formula & system & theory & remark & mean Ti polar displacement ⟨ua⟩ [Å] & average b-axis polar displacement of titanium atoms [Å] & c component of the average Ti polar displacement [Å] \\
\hline
perovskite CaTiO3 with 1 Sc substituting for Ti and 1 H interstitial per 8 formula units & lowest-energy configuration found, zero stress, space group P1, pseudocubic axes with a ≤ b ≤ c & PBEsol & not checked against measurements; includes local shifts around the defects & 0.015 & 0.001 & 0.083 \\
rutile TiO2 with 3 Ti replaced by V and 1 by Li in a supercell of 16 formula units & space group Cm, lowest-energy configuration sampled, fully relaxed at zero pressure, a ≤ b in the parent rutile frame & LDA & not checked against measurements; functionals disagree on whether it's polar; undoped rutile TiO2 comes out much too soft; includes local shifts around the defects & 0.002 & 0.002 & 0.033 \\
perovskite BaTiO3:Ca,Hf (2 Ca_Ba + 2 Hf_Ti per 8 f.u.) & single SQS realization, lattice and atoms fully relaxed at zero pressure, Cm, axes apc ≤ bpc ≤ cpc & PBEsol & not checked against measurements; its symmetry isn't settled; includes local shifts around the defects & 0.050 & 0.050 & 0.222 \\